First-principles data

We ran MS2 on a free-standing 2D crystal of GeSb₂S₄ (remark: doubtful) and found that its ionization energy is 5.10 eV.
When Al2PBr [Pmn21] is calculated with PBE+D3 (remark: doubtful: it includes the strain energy of another functional's geometry), the formation energy is -0.37 eV per atom.
We ran r2SCAN on a sheet of TaS2 (two layers, turned 180°, S over S) and found that its work function is 6.08 eV.
When a free-standing 2D crystal of molybdenum sulfide MoS₂ (2L, θ = 180°, S-over-hollow registry) is calculated with PBE+D3(BJ), the ionization energy is 5.43 eV.
We ran MACE-MPA-0 (machine-learned potential) on Hf₂CN [R3̄m] and found that its volume is 12.1 Å³ per atom.
When Pb2CSn [P-4m2] is calculated with PET-OMAD-S (machine-learned potential), the volume is 26.1 Å³ per atom.
When the scandium gallium aluminum oxide ScGaAl₂O₆ [Cm] (superlattice with a 2 + 2 repeat) is calculated with MACE-MPA-0 (machine-learned potential) (remark: doubtful: it relaxed to a cell whose proportions differ from the given one's by over 8%), the formation energy is -2.93 eV per atom.
When rhombohedral AlBiO₃ is calculated with PBEsol, the electron effective mass is 0.40 electron masses.
When 3R-MoSSe is calculated with r2SCAN+rVV10, the electron effective mass is 0.63 electron masses.
We ran MACE-MPA-0 (machine-learned potential) on 2H-CuAlO2 [P63/mmc] and found that its formation energy is -2.21 eV per atom.
When a free-standing 2D crystal of ZrNBr is calculated with PBE+D3(BJ), the lattice constant a is 3.627 Å, the mean distance to the nearest neighbour is 2.387 Å and the height between the outermost atoms is 6.563 Å.
We ran LDA on a sheet of Ti2Te2P (two layers, parallel, Te over Te) and found that its theoretical band gap is 0.00 eV.
We ran r2SCAN on the titanium tungsten vanadium carbide TiW₂VC₂ [Pm] and found that its density is 11.21 g/cm³, its mean distance to the nearest neighbour is 2.078 Å, its lattice constant a is 4.660 Å, its lattice constant b is 3.009 Å, its lattice constant c is 5.182 Å and its β of the conventional cell is 90.15 °.
We ran PBEsol on GeCAs₂O [Cc] and found that its formation energy is 0.03 eV per atom.
When Ru₂GeSi [P2₁] is calculated with PBE, the lattice constant a is 4.807 Å, the lattice constant b is 4.817 Å, the lattice constant c is 4.827 Å, the density is 9.002 g/cm³, the mean distance to the nearest neighbour is 2.428 Å and the β of the conventional cell is 91.06 °.
When the aluminum indium gallium arsenide AlInGa₂As₄ [P4̄m2] (superlattice with a 2 + 2 repeat) is calculated with MACE-MPA-0 (machine-learned potential), the volume is 25.1 Å³ per atom.
When a free-standing 2D crystal of cadmium scandium selenide CdSc₂Se₄ (bilayer, 0° twist, Se over deeper-lying Se) is calculated with PET-OMat-S+D3(BJ) (machine-learned potential), the binding energy of the two layers is 0.302 J/m².
When Ni₂GeSi [Pmn2₁] is calculated with PBE, the volume is 13.0 Å³ per atom.
When PtPdSe4 [P2/m] is calculated with PBE, the density of states within about 0.4 eV of the Fermi level is 0.338 states/eV per atom.
We ran BLYP on the potassium tantalum niobium oxide K₂TaNbO₆ [R3m] and found that its volume is 13.6 Å³ per atom.
When the bismuth scandium aluminum oxide Bi₂ScAlO₆ [R3m] (superlattice with a 2 + 2 repeat) is calculated with PBEsol, the density is 7.667 g/cm³, the mean distance to the nearest neighbour is 1.990 Å, the lattice constant a is 5.567 Å, the lattice constant c is 28.36 Å, the mean distance from Al to its 6 nearest neighbours is 1.944 Å and the mean distance from Sc to its 6 nearest neighbours is 2.073 Å.
When ZnHgSeS [R3m] (superlattice with a 1 + 1 repeat) is calculated with Stillinger-Weber (force field), the shear modulus (Hill average) is 25.48 GPa, the Young's modulus (Hill average) is 67.99 GPa, the elastic constant C11 is 100.5 GPa, the elastic constant C12 is 51.10 GPa, the elastic constant C13 is 49.21 GPa and the elastic constant C33 is 116.7 GPa.
When the niobium aluminum gallium carbide Nb₄AlGaC₂ [P6̄m2] (superlattice with a 1 + 1 repeat) is calculated with PBE, the density of states within about 0.4 eV of the Fermi level is 0.401 states/eV per atom.
When NbSbTe8 [P422] (1 + 1 superlattice) is calculated with rSCAN (remark: doubtful: it includes the strain energy of another functional's geometry), the formation energy is -0.09 eV per atom.